r2SCAN gives the silicon-silicon pair (Si_Hf–Si_Hf) in hafnium oxide [Pca21] (charge 0, C1 symmetry, atom: the defect's Si with the shorter distance to its nearest O, with 5 O as neighbours) a largest eigenvalue of the on-site force-constant matrix (all other atoms held fixed) of 32.3 eV/Å², an on-site force constant along the intermediate principal axis (all other atoms fixed) of 26.2 eV/Å² and a smallest eigenvalue of the on-site force-constant matrix with all other atoms held fixed of 16.1 eV/Å².